Calculated properties

Os3Pt on the Os(0001) substrate at a temperature of 400 °C and a pressure of 100 Pa; RPBE; minimum exchange energy with the second layer 1.27 eV; O + H barrier height 1.70 eV; OH + H reaction barrier 0.94 eV
Sn primary knock-on atom in GaN strained by +1.5%; VASP (LDA); threshold electron energy for displacement 869 keV; Frenkel defect energy 12.8 eV; barrier for return to the original site 0.129 eV; volume change due to lattice relaxation around the pair 19.2 Å3
LaLu2Cu4 (space group Immm), hydrogen interstitial; r²SCAN; single-atom hydrogen binding energy in the host 0.77 eV; effective volume of one added hydrogen atom -1.5 Å3; H-induced change in net cell magnetic moment (one atom added) 0.00 μB
Li2ZnAl2O5 (space group C2/m); r²SCAN; net magnetization 0.00 μB/atom
ZrZn2Al (space group P4/mmm), (001) surface plane; r²SCAN; E_surf 1.72 J m⁻²
ThRu3C (space group Pm-3m), (100) surface plane; r²SCAN; E_surf 2.16 J m⁻²
KIn3Cl4 (space group P2_1/m); r2SCAN+rVV10; formation energy per atom -1.30 eV per atom
Ti Σ7(21-30) with Cu and Y; PBE; grain boundary energy per unit area -0.075 J m⁻²; grain boundary segregation energy -0.799 eV per solute; segregation energy of the most weakly bound solute -0.466 eV; grain boundary expansion 1.20 Å
KCaAl6Si2 (space group P4/mmm), (001) surface; PBE; E_surf 0.21 J m⁻²
Al3BO6 (space group P-1); r²SCAN; calculated density 3.80 g/cc; energy relative to the most stable decomposition products 138 meV atom⁻¹; energy of cohesion 6.41 eV per atom
TaSbO5 (space group Cc); HSE06; calculated min. direct gap 4.14 eV
LuCoGe3 (space group Cmmm); r²SCAN; net magnetization 0.00 μB/atom